crystal  space group  theory  result
SrB2Se4  P21/c  DFT (r2SCAN)  V_zz(Sr) -2.75 ×10²¹ V/m²; asymmetry parameter of the electric field gradient at Sr 0.18; modulus of the strontium nuclear quadrupole coupling e²Qq/h 20.3 MHz; position of the highest-frequency peak in the strontium NQR spectrum 3.37 MHz
MgZnAl3  P2_1/m  DFT (r2SCAN)  V_zz(Mg) 0.84 ×10²¹ V/m²; asymmetry parameter of the electric field gradient at Mg 0.91; modulus of the magnesium nuclear quadrupole coupling e²Qq/h 4.05 MHz; position of the highest-frequency peak in the magnesium NQR spectrum 1.09 MHz; V_zz(Zn) -1.82 ×10²¹ V/m²; asymmetry parameter of the electric field gradient at Zn 0.81
Ag3Au3Sn2  C2/m  DFT (r2SCAN)  V_zz(Sn) -11.6 ×10²¹ V/m²; asymmetry parameter of the electric field gradient at Sn 0.04
ScCu8Ga3  P3m1  DFT (r2SCAN)  V_zz(Sc) -1.06 ×10²¹ V/m²; asymmetry parameter of the electric field gradient at Sc 0.00; modulus of the scandium nuclear quadrupole coupling e²Qq/h 5.63 MHz; position of the highest-frequency peak in the scandium NQR spectrum 1.21 MHz